Simulation summary

tetragonal indium oxide In$_{3}$O$_{4}$ (I4$_{1}$/amd, #141), Zn-on-In substitution (4-fold site), on 1 of 12 sublattice sites; GGA-PBEsol; density of electronic states g(E) within roughly 0.4 eV on either side of the Fermi level 0.130 states/eV per atom